First-principles data

Crystal & Space group & Case & Functional & Remark & Result \\
\hline
BaCu2O2 & I4_1/amd & Pb replacing Cu, 1-in-12 replacement & HSE06 & doubtful & computed widest DOS gap near the Fermi level E_F 0.837 eV; total spin moment m_s of the cell 0.000 μ_B; largest on-site spin moment 0.000 μ_B \\
BiAs3S6 & P2_1/m & - & rev-vdW-DF2 & - & computed widest DOS gap near the Fermi level E_F 0.835 eV; computed energy separation between the highest filled and lowest empty states 0.835 eV \\